## SiC7 [#215]
revTPSS results
E_f: 0.40 eV per atom